Within DFT (PBE), WVO₄ in P2₁/c (treated as non-magnetic) is found to have a cell length a of 5.543 Å, a cell length b of 4.810 Å, a c of 5.560 Å, a crystallographic density Dx of 7.745 g cm⁻³ and a mean NN distance of 1.968 Å.